ordered W0.25Mo0.75S2, isolated sheet, ε = +4.5% along the shortest lattice translation, zero transverse strain by PET-MAD-S 1.6 (machine-learned potential) → E_strain 23.83 meV per atom, uniaxial stress (tension positive) 5.465 N/m
wurtzite AlN, under biaxial strain of -0.75% in the (0001) plane by AM05 → E_strain 1.710 meV per atom, mean in-plane stress (negative in compression) -3.465 GPa
SnSr2S4 in Ama2, under biaxial strain of +2.4% in the (010) plane by MACE-MPA-0 (machine-learned potential) → E_strain 6.849 meV per atom, mean in-plane stress (negative in compression) 1.588 GPa
ScY in P-6m2, +2.4% biaxial strain in (0001), no Poisson relaxation by PET-MAD-S 1.6 (machine-learned potential) → E_strain 10.94 meV per atom, mean in-plane stress (negative in compression) 2.430 GPa
AlGaIn2N4 in P21, [100]–[010] shear strain: +4.5% by PET-MAD-S 1.6 (machine-learned potential) → E_strain 5.744 meV per atom, shear stress 3.194 GPa
Zn2HgCdTe4 in R3m, under biaxial strain of +0.75% in the (0001) plane by PET-OMAD-S (machine-learned potential) → E_strain 0.867 meV per atom, mean in-plane stress (negative in compression) 0.571 GPa
NdZnSbO in P4/nmm, -1.5% biaxial strain in the (001) plane by MACE-MPA-0 (machine-learned potential) → E_strain 4.056 meV per atom, mean in-plane stress (negative in compression) -2.099 GPa
wurtzite ZnO in P63mc, [1-100]–[0001] shear strain: +1.8% by SevenNet-0 (machine-learned potential) → E_strain 0.437 meV per atom, shear stress 0.627 GPa